Simulation summary

We ran phonons alone in r2SCAN, at 300 K on rock-salt LaSe (space group Fm-3m) and found that its r2SCAN electron mean free path at 300 K is 5.8 nm.